{"formula": "WTiC₂(112̄0)", "sg": "P6̄m2, #187", "case": "3.6 Å thick film", "xc": "PBE", "remark": "doubtful: it includes the strain energy of another functional's geometry", "surface energy [J/m²]": 2.02}